With r²SCAN, we obtain for tetragonal NaSr3Pd (I4mm) a c33 of 17.94 GPa, a c44 of 6.70 GPa, a Poisson's ratio from the Hill-averaged bulk and shear moduli of 0.259, a polycrystalline P-wave velocity of 2.945 km s⁻¹, a polycrystalline shear wave velocity of 1.680 km s⁻¹ and a θ_D^el of 157.8 K.
Calculations on hexagonal KBaAs (P-62m) with r²SCAN yield a c33 of 54.65 GPa, a c44 of 15.01 GPa, a Poisson's ratio from the Hill-averaged bulk and shear moduli of 0.278, a polycrystalline P-wave velocity of 3.421 km s⁻¹, a polycrystalline shear wave velocity of 1.897 km s⁻¹ and a θ_D^el of 192.3 K.
With LDA, we obtain for NaCdF3 (R3c) a c33 of 67.89 GPa, a c44 of 20.35 GPa, a Poisson's ratio from the Hill-averaged bulk and shear moduli of 0.376, a polycrystalline P-wave velocity of 4.394 km s⁻¹, a polycrystalline shear wave velocity of 1.962 km s⁻¹ and a θ_D^el of 278.5 K.
Calculations on ScZr4TiGe4 (P4/m) with r²SCAN yield a c33 of 209.8 GPa, a c44 of 104.2 GPa, a Poisson's ratio from the Hill-averaged bulk and shear moduli of 0.234, a polycrystalline P-wave velocity of 6.009 km s⁻¹, a polycrystalline shear wave velocity of 3.542 km s⁻¹ and a θ_D^el of 437.8 K.
With rev-vdW-DF2, we obtain for tetragonal Li2Bi2O2SSe (P4mm) a c33 of 86.30 GPa, a c44 of 29.97 GPa, a Poisson's ratio from the Hill-averaged bulk and shear moduli of 0.276, a polycrystalline P-wave velocity of 4.067 km s⁻¹, a polycrystalline shear wave velocity of 2.263 km s⁻¹ and a θ_D^el of 291.0 K.
Calculations on tetragonal Sr2Cu2BiSb (P-4m2) (at the lattice parameters of Ca2Cu2BiSb) with GGA-PBEsol yield a c33 of 167.6 GPa, a c44 of 26.74 GPa, a Poisson's ratio from the Hill-averaged bulk and shear moduli of 0.298, a polycrystalline P-wave velocity of 4.168 km s⁻¹, a polycrystalline shear wave velocity of 2.236 km s⁻¹ and a θ_D^el of 261.7 K.
With GGA-PBEsol, we obtain for tetragonal ScIrPdB2 (I-4m2) a c33 of 384.5 GPa, a c44 of 126.9 GPa, a Poisson's ratio from the Hill-averaged bulk and shear moduli of 0.264, a polycrystalline P-wave velocity of 6.374 km s⁻¹, a polycrystalline shear wave velocity of 3.611 km s⁻¹ and a θ_D^el of 521.7 K.
Calculations on Mo3AlC2 (P63/mmc) (on the lattice of Mo3GaC2) with HSE06 yield a c33 of 395.1 GPa, a c44 of 124.3 GPa, a Poisson's ratio from the Hill-averaged bulk and shear moduli of 0.292, a polycrystalline P-wave velocity of 7.244 km s⁻¹, a polycrystalline shear wave velocity of 3.925 km s⁻¹ and a θ_D^el of 566.7 K.